| formula | system | theory | remark | result |
|---|---|---|---|---|
| clean (110) surface of molybdenum | inhibitor layer of butyltrihydroxysilane (bound by Si(nBu)(OH)3 → SiC4H11O3* + ½ H2), 1.54 nm² supercell | rev-vdW-DF2//r2SCAN+rVV10 | r2SCAN+rVV10 missed its lab check on layers' densities and losses; its electronic state is in doubt | number of molecules per unit area at saturation (until sites run out or further molecules gain over 1.7 eV less than the first) 5.2 molecules per nm² |
| bare W(110) | inhibitor layer of pinacolborane (bound by HBpin → BC6H12O2* + ½ H2), 1.48 nm² cell | r2SCAN+rVV10 | this method missed its lab check on layers' densities and losses; this form may be reached only by further steps | number of molecules per unit area at saturation (until sites run out or further molecules gain over 1.9 eV less than the first) 2.7 molecules per nm² |
| amorphous SiO2 surface bearing 4.1 OH groups per nm² | inhibitor layer of isopropanol (bound by iPrOH → C3H7O* + H*, opening a bond of the surface), 1.45 nm² supercell | optB88-vdW//r2SCAN+rVV10 | r2SCAN+rVV10 missed its lab check on layers' densities and losses; one more molecule would fit; one patch of a glass that a learned potential made; sensitive to the site; the slab has a lower form; this layer may not form | number of molecules per unit area at saturation (until sites run out or further molecules gain over 0.7 eV less than the first) 1.4 molecules per nm² |
| clean (111) surface of copper | inhibitor layer of trimethylamine (bound by NMe3 → C3H8N* + ½ H2), 1.48 nm² supercell | RPBE//r2SCAN+rVV10 | r2SCAN+rVV10 missed its lab check on layers' densities and losses; the full layer is unfavourable at 200 °C and 100 Pa; this layer may not form | number of molecules per unit area at saturation (until sites run out or further molecules gain over 0.5 eV less than the first) 2.7 molecules per nm² |
| amorphous Al2O3 with 7.2 OH per nm² | inhibitor layer of (dimethylamino)trimethylsilane (bound by SiMe3(NMe2) + H* → SiC3H9* + C2H7N), 1.11 nm² cell | optB88-vdW//r2SCAN+rVV10 | r2SCAN+rVV10 missed its lab check on layers' densities and losses; one patch of a glass that a learned potential made; the slab has a lower form | number of molecules per unit area at saturation (until sites run out or further molecules gain over 0.5 eV less than the first) 2.7 molecules per nm² |
| amorphous HfO2 surface bearing 6.7 OH groups per nm² | inhibitor layer of CF3COOH (bound by CF3COOH + OH* → C2O2F3* + H2O), 1.19 nm² supercell | ωB97M-V//r2SCAN+rVV10 | r2SCAN+rVV10 missed its lab check on layers' densities and losses; one patch of a glass that a learned potential made | number of molecules per unit area at saturation (until sites run out or further molecules gain over 1.0 eV less than the first) 4.2 molecules per nm² |
| NH2/NH-terminated amorphous Si3N4 (4.3 NH2/nm², 4.3 NH/nm²) | inhibitor layer of acetic acid (bound by AcOH + NH2* → C2H3O2* + NH3), 1.16 nm² supercell | r2SCAN+rVV10 | this method missed its lab check on layers' densities and losses; one patch of a glass that a learned potential made; the slab has a lower form | number of molecules per unit area at saturation (until sites run out or further molecules gain over 0.6 eV less than the first) 4.3 molecules per nm² |